DFT results

| Crystal | Symmetry | System | Method | Result |
|---|---|---|---|---|
| Zr$_{3}$CN | R3c | substitutional O impurity at the N site (ON), substituted fraction x = 1/6 | DFT-PBEsol | electronic density of states near the Fermi level (within about 0.4 eV) 0.583 states/eV per atom |
| PtAgCu2 | Pmm2 | Mn substituting for Cu (next to 2 Ag, 6 Cu and 4 Pt), 25% Mn | WC | electronic density of states near the Fermi level (within about 0.4 eV) 0.374 states/eV per atom; electron spin polarization in an energy window around E$_{F}$ -4.91 %; net spin magnetisation per cell 4.29 Bohr magnetons; largest local magnetic moment (spin contribution) 3.818 Bohr magnetons |